1. aqueous reaction with reactants H<sub>2</sub>O<sub>2</sub> and Si(OH)<sub>3</sub>(SiH<sub>3</sub>) and products H<sub>2</sub>O and Si(OH)<sub>3</sub>(OSiH<sub>3</sub>), 1 M undissociated species in pure water, implicit solvent only: ωB97M-V/SMD//B3LYP-D4 (remark: checked against only a few measurements) Gibbs energy of reaction at 25 °C -546.9 kJ/mol, electronic energy of reaction -563.2 kJ/mol
2. Ru(0001) (clean surface), surface Ru atom (bonded to H and 9 Ru, and to C of the adsorbate; 0.1 Å above the adsorbate-free surface's top heavy atom) beside the adsorbed product of the step NMe2* → MeN=CH2* + H* (earlier: NMe2 is adsorbed alone), coverage = 0.99/nm2: PBEsol ΔSCF on r²SCAN+rVV10 geometries (remark: its lab check passed, but had no case like this; the product may have lower forms) core-level Ru 3d5/2 binding energy (from the Fermi level, calibrated to one measured line) 279.73 eV, core-level Ru 3d5/2 binding-energy shift (relative to the substrate's own line) -0.26 eV
3. non-crystalline In-Ga oxide of metal composition In:Ga = 1:5, O atom (bonded to 3 Ga; 2.62 Å from the defect) at an O vacancy holding one H (charge +1; as H on metal; the missing O was bonded to 3 Ga; nearest metals Ga at 1.9 Å, Ga at 2.1 Å, Ga at 2.3 Å, In at 3.0 Å and Ga at 3.4 Å): HSE06 on r²SCAN geometries (remark: such values missed their lab check; a learned potential made the glass) quadrupole coupling C_Q of ¹⁷O 6.98 MHz
4. AlAs, H<sub>i</sub> center, net charge -1 e: DFT-r2SCAN on-site force constant of H (softest direction) 2.3 eV/Å², on-site force constant of H (intermediate direction) 3.8 eV/Å², on-site force constant of H (stiffest direction) 4.6 eV/Å²
5. gaseous Zn(NHtBu)⁻, singlet, anion of: (tert-butylamido)zinc: ωB97X-D3(BJ) Zn-N distance 2.025 Å
6. clean (110) surface of RuAl, surface Al atom (bonded to 6 Ru and 3 Al, and to C of the adsorbate; level with the adsorbate-free surface's top heavy atom) beside reacted CF (split into C (on Al and Ru) and F (on Al and Ru)), coverage = 1.00/nm2: RPBE ΔSCF on r²SCAN+rVV10 geometries (remark: its lab check passed, but had no case like this; other products may be lower) core-level Al 2p3/2 binding-energy shift (relative to the substrate's own line) 0.51 eV
7. fcc Rh(111) / one sheet of 2H-MoS2 / fcc Rh(111) junction, listed from the bottom up, matched at 4:3:4 surface cells, strained by up to 1.3%, each crystal's close-packed rows turned from the last one's by 30° then 30°, the two leads twinned, taking the sheet's zigzag rows: r²SCAN+rVV10 (remark: an idealized interface) interlayer spacing (between the lower Rh and the 2H-MoS2) 2.21 Å, shortest Rh-S distance (between the lower Rh and the 2H-MoS2) 2.32 Å, shortest Rh-Mo distance (between the lower Rh and the 2H-MoS2) 3.79 Å
8. 4H-SiC, P<sub>Si</sub> center, 4H, Si(k) site, q = +1, defect concentration 1×10²⁰ cm⁻³, T = 300 K, RTA, free-carrier scattering neglected: r²SCAN + T-matrix and Boltzmann transport (remark: this method missed its lab check on dopants that give free carriers; the defect's scattering is probably a little low) phonon frequency (below which 50% of the heat is carried) 4.8 THz, phonon mean free path (below which 50% of the heat is carried) 880 nm
9. ion-pair production in the gas phase (e + SiCl<sub>3</sub>(OSiH<sub>3</sub>) → SiCl<sub>2</sub>(OSiH<sub>3</sub>)⁺ + Cl⁻ + e): r²SCAN-D4//ωB97X-D3(BJ) (remark: not checked against measurements) thermochemical threshold energy at 0 K 8.54 eV
10. beta-Si<sub>3</sub>N<sub>4</sub>, P<sub>Si</sub>-Vac<sub>N</sub> pair, charge +1, spin 1/2, on the N site with 3 Si at a mean 1.74 Å, about C1 symmetry, nucleus: Si with 3 N at 1.73 to 1.75 Å, 2.96 Å from the atom with the most spin: DFT-HSE06 (remark: this charge is never the stable one; the isotropic part lacks core polarization) principal ²⁹Si hyperfine value (smallest in size) -219 MHz, principal ²⁹Si hyperfine value (middle in size) -222 MHz, principal ²⁹Si hyperfine value (largest in size) -279 MHz
11. diamond cubic Si (space group Fd-3m), Sc on Si's site, charge 0, spin 1/2, about Cs symmetry, nucleus: Si with 4 Si at 2.35 to 2.36 Å, 5.56 Å from the atom with the most spin, mean of 3 alike: DFT-HSE06 (remark: sensitive to the k-mesh; the isotropic part lacks core polarization) principal ²⁹Si hyperfine value (smallest in size) -12.1 MHz, principal ²⁹Si hyperfine value (middle in size) -12.7 MHz, principal ²⁹Si hyperfine value (largest in size) -21.6 MHz
12. third transition state in the aqueous cleavage of the Si-Si bond of Si(OH)3-SiH3 (a cluster model of silicon) by F⁻, no further explicit waters, etchant at 1 mol/L, associative path; at this point: H transfer: B3LYP-D4/C-PCM Si-Si distance (bond to the leaving group) 4.077 Å, magnitude of the imaginary frequency 938 cm-1
13. anatase cell of 8 TiO<sub>2</sub> units with 2 Ga and 2 Ta occupying Ti positions, lowest-energy configuration found, relaxed to zero stress, space group C2/m: r²SCAN+rVV10 (remark: not checked against measurements) shortest lattice constant 3.778 Å, middle lattice constant 3.797 Å, longest lattice constant 9.773 Å, volume per formula unit 35.04 Å³, largest displacement from an ideal site 0.08 Å
14. N on O's site in amorphous InGaZnO4 (cooled at 3 K/ps), at an O site originally bonded to Ga at 1.89 Å, Ga at 1.89 Å, Ga at 1.92 Å: DFT-r2SCAN (remark: a learned potential made the glass; not checked against measurements, and a related check on crystals missed; a single hole may be bound too weakly; one site in one model; includes a lasting rearrangement of the glass) transition level below conduction band (+1/0) 0.46 eV, transition level below conduction band (0/-1) 0.87 eV, transition level above valence band (+1/0) 0.97 eV, transition level above valence band (0/-1) 0.56 eV
15. wz-Al<sub>0.67</sub>Sc<sub>0.33</sub>N:Zn,Hf with 4.17% Zn and 4.17% Hf as percentages of all cation sites, fully relaxed, single Al<sub>28</sub>Sc<sub>16</sub>Hf<sub>2</sub>Zn<sub>2</sub>N<sub>48</sub> SQS: r²SCAN+rVV10 (remark: not checked against measurements) lattice constant a 3.292 Å, lattice constant c 5.002 Å
16. single interstitial Mo atom in a-AlN, charge state q = +1, electron chemical potential at midgap, average over the cells' most stable sites: DD-PBE0 on r²SCAN geometries (remark: not checked against measurements; a learned potential made the glass) solution energy (against a free Mo atom) -2.42 eV
17. single Ga atom on freestanding 1T-HfS<sub>2</sub> monolayer with one S vacancy in the top S layer: rev-vdW-DF2 on r²SCAN+rVV10 geometries (remark: the same calculation in r2SCAN+rVV10 missed its lab check) binding energy (at its deepest site, against the free atom, positive if bound) 2.32 eV, energy relative to the free atom (at the transition state for passing through) 0.36 eV, energy relative to an adatom on the pristine sheet (at its deepest site) -0.01 eV, energy relative to an adatom on the pristine sheet (at the transition state for passing through) 2.66 eV
18. gas-phase reaction Al(EtCp)Cl2 → Al(CH3)Cl2 + cyclo[C(CH2)CHCHCHCH]: optB88-vdW//PBE0-D3(BJ) (remark: the same calculation in ωB97M-V missed its lab check on main-group barriers; a bond opens before this saddle, over an unknown barrier) activation enthalpy at 298 K (one step) 169.1 kJ/mol
19. gaseous WCpH⁻, anion of: (cyclopentadienyl)hydridotungsten: ωB97M-V//ωB97X-D3(BJ) ground-state spin multiplicity 2
20. monoclinic HfO2 (space group P21/c), S on O's site, in its lowest form at each charge: DFT-HSE06 (remark: not checked against measurements) change in formation energy at a hydrostatic volume change of -1.5% (charge 0) 70 meV, change in formation energy at a hydrostatic volume change of +1.5% (charge 0) -98 meV, change in formation energy at -2% biaxial strain in the (001) plane (charge 0) 602 meV, change in formation energy at +2% biaxial strain in the (001) plane (charge 0) -542 meV, change in formation energy at -1% strain under uniaxial stress along [100] (charge 0) 8 meV, change in formation energy at +1% strain under uniaxial stress along [100] (charge 0) -17 meV
21. bare W(110) slab, reaction Hf(MeCp)2Me(OMe) → Hf(MeCp)2(OMe)* + Me* (Hf(MeCp)2Me(OMe) = methoxo(methyl)bis(methylcyclopentadienyl)hafnium) at a full inhibitor layer of acetic acid (bound by AcOH → C2H3O2* + ½ H2; 7.4 per nm²), less one molecule per cell,, in-plane cell area 1.48 nm², pressure of the gas 10 Pa: transition-state theory on rev-vdW-DF2//r²SCAN+rVV10 (remark: not checked against measurements; from a constrained structure, not a true saddle; the inhibitors move aside, over an unknown barrier; with estimated vibrations) log10 of the rate constant of the reaction from the adsorbed state in s⁻¹ (250 °C) -28.3
22. LiCaPb (space group P-6m2, no. 187), structure optimized with r2SCAN: LAK ballistic conductance per area (across the (0001) plane) 0.190 ×10¹⁵ S/m², ballistic conductance per area (across the (10-10) plane) 0.217 ×10¹⁵ S/m², ballistic conductance per area (across the (11-20) plane) 0.223 ×10¹⁵ S/m², ballistic conductance per area (across the (10-11) plane) 0.218 ×10¹⁵ S/m²
23. beta-Ga<sub>2</sub>O<sub>3</sub> (space group C2/m, no. 12), C<sub>Ga</sub> center, at the 4i position with 4 O nearest neighbours, average bond length 1.85 Å, with elemental reservoirs: DFT-HSE06 (remark: not checked against measurements) formation energy with Fermi level in mid gap 2.83 eV, most stable charge with Fermi level in mid gap 1 e, formation energy with Fermi level at valence band top (charge +1) 0.71 eV
24. OH on Ni-terminated delta-Ni<sub>2</sub>Si(100) (axes b < a < c): r²SCAN+rVV10//rev-vdW-DF2 (remark: the same calculation in rev-vdW-DF2 missed its lab check) formation energy (against H2O(g) and H2(g)) -0.80 eV